- O vacancy near the interface of SiO₂ on polar GaN surfaces, Ga-face (0001) GaN/a-SiO₂ interface 1, site 3.6 Å into the SiO₂, bonded to 2 Si: HSE06 hybrid DFT (remark: one site in one model; a metastable level; a nearby site is lower; a lower state of another sort isn't counted; not converged with the cell's size; this method missed its lab check) defect transition level (+2/+1) above EV of GaN 2.59 eV, (+2/+1) charge transition level below the CBM of GaN 0.62 eV, (+2/+1) charge transition level above the VBM of amorphous SiO₂ 3.65 eV, thermodynamic transition level (+2/+1), energy below the conduction band minimum of amorphous SiO₂ 3.82 eV
- an O vacancy near the interface of Al2O3 on GaN(0001), 1.1 Å into the amorphous Al2O3 from interface 1, the Ga face, (0001), of GaN against Al2O3, at a site bonded to 2 Al + 1 Ga: HSE06 hybrid DFT (remark: one site in one model; includes a wider rearrangement of the stack; a lower structure may be missing; this method missed its lab check) defect transition level (+2/0) above EV of GaN 2.45 eV, (+2/0) charge transition level below the CBM of GaN 0.76 eV, (+2/0) charge transition level above the VBM of amorphous Al₂O₃ 2.99 eV, thermodynamic transition level (+2/0), energy below the conduction band minimum of amorphous Al₂O₃ 2.45 eV